Simulation summary

We ran r²SCAN on tetragonal Hf4PdGa (space group I422) and found that its Re(ε) at 633 nm is -8.5 and its imaginary part of the dielectric constant at a wavelength of 633 nm is 17.

We ran r²SCAN on orthorhombic titanium monoaluminide (TiAl) (space group Pmma) and found that its Re(ε) at 633 nm is 4.9 and its imaginary part of the dielectric constant at a wavelength of 633 nm is 21.

We ran r²SCAN on Rh7Zn (space group Fm-3m) and found that its Re(ε) at 633 nm is -33 and its imaginary part of the dielectric constant at a wavelength of 633 nm is 23.

We ran r²SCAN on orthorhombic ThGa (space group Pnma) and found that its Re(ε) at 633 nm is -0.51 and its imaginary part of the dielectric constant at a wavelength of 633 nm is 28.

When La2YPd9 (space group P4/mmm) is calculated with r²SCAN, the Re(ε) at 633 nm is 21 and the imaginary part of the dielectric constant at a wavelength of 633 nm is 19.

We ran r²SCAN on orthorhombic Ta3Rh4Pd (space group Pmma) and found that its Re(ε) at 633 nm is 3.5 and its imaginary part of the dielectric constant at a wavelength of 633 nm is 28.

When cubic actinium dihydride (AcH2) (space group Fm-3m) is calculated with r²SCAN, the Re(ε) at 633 nm is 8.9 and the imaginary part of the dielectric constant at a wavelength of 633 nm is 1.4.

When orthorhombic CaAg10Al2 (space group Fmmm) is calculated with r²SCAN, the Re(ε) at 633 nm is -19 and the imaginary part of the dielectric constant at a wavelength of 633 nm is 12.

We ran r²SCAN on tetragonal Nb6RuPd (space group I4/mmm) and found that its Re(ε) at 633 nm is -12 and its imaginary part of the dielectric constant at a wavelength of 633 nm is 33.

When hexagonal Zr2PdAl3 (space group P6_3/mmc) is calculated with r²SCAN, the Re(ε) at 633 nm is 1.3 and the imaginary part of the dielectric constant at a wavelength of 633 nm is 20.

We ran r²SCAN on tetragonal Ni3GaAl2 (space group P4/mmm) and found that its Re(ε) at 633 nm is 1.3 and its imaginary part of the dielectric constant at a wavelength of 633 nm is 6.8.

When ScHfCo4 (space group F-43m) is calculated with r²SCAN, the Re(ε) at 633 nm is -5.5 and the imaginary part of the dielectric constant at a wavelength of 633 nm is 30.

When orthorhombic Zr4Ni3Pt (space group Pmm2) is calculated with r²SCAN, the Re(ε) at 633 nm is 0.25 and the imaginary part of the dielectric constant at a wavelength of 633 nm is 20.

When cubic GdFe4P12 (space group Im-3) is calculated with r²SCAN, the Re(ε) at 633 nm is 23 and the imaginary part of the dielectric constant at a wavelength of 633 nm is 10.

We ran r²SCAN on CaYCu2 (space group Fm-3m) and found that its Re(ε) at 633 nm is -1.6 and its imaginary part of the dielectric constant at a wavelength of 633 nm is 6.1.

When ZrTaB2 (space group Amm2) is calculated with r²SCAN, the Re(ε) at 633 nm is 5.6 and the imaginary part of the dielectric constant at a wavelength of 633 nm is 18.

When B2 TaMo is calculated with r²SCAN, the Re(ε) at 633 nm is -2.7 and the imaginary part of the dielectric constant at a wavelength of 633 nm is 16.

We ran r²SCAN on TbZn (space group Pm-3m) and found that its Re(ε) at 633 nm is 1.7 and its imaginary part of the dielectric constant at a wavelength of 633 nm is 20.

When Y4IrPd3 (space group Pmm2) is calculated with r²SCAN, the Re(ε) at 633 nm is -0.63 and the imaginary part of the dielectric constant at a wavelength of 633 nm is 17.

When Hf3TiFe4 (space group P4/mmm) is calculated with r²SCAN, the Re(ε) at 633 nm is 10 and the imaginary part of the dielectric constant at a wavelength of 633 nm is 23.

When monoclinic Y2In2Al (space group C2/m) is calculated with r²SCAN, the Re(ε) at 633 nm is 3.0 and the imaginary part of the dielectric constant at a wavelength of 633 nm is 18.

When monoclinic Zr4Nb3 (space group P2_1/m) is calculated with r²SCAN, the Re(ε) at 633 nm is -6.9 and the imaginary part of the dielectric constant at a wavelength of 633 nm is 15.

We ran r²SCAN on orthorhombic Sc2Rh3Au3 (space group Pmmm) and found that its Re(ε) at 633 nm is 12 and its imaginary part of the dielectric constant at a wavelength of 633 nm is 36.

When hexagonal SnTaTe2 (space group P6_3/mmc) is calculated with r2SCAN+rVV10, the Re(ε) at 633 nm is 5.9 and the imaginary part of the dielectric constant at a wavelength of 633 nm is 15.